First-principles data

With DFT-HSE06, we obtain for Nb on Al's site in GaAl3P4 [P-43m] (an ordered alloy) a lowest stable charge of 0.00 e.

Calculations on As-site Rh in alpha-As$_2$Se$_3$ (on the 4e site with 3 Se neighbours at a mean 2.42 Å) with r²SCAN+rVV10 with HSE06 band edges (remark: a charge may not be stable; a further charge may be stable) yield a lowest stable charge of -4 e.

With r²SCAN with HSE06 band edges, we obtain for an interstitial Pd atom in cubic La$_2$O$_3$ (remark: a further charge may be stable; a lower state may be missing; a charge may not be stable) a lowest stable charge of -3 e.

Calculations on O-site Br in MgAl$_2$O$_4$ spinel [Fd$\bar{3}$m] with r²SCAN with HSE06 band edges (remark: a further charge may be stable; this method missed its lab check) yield a lowest stable charge of 0.00 e.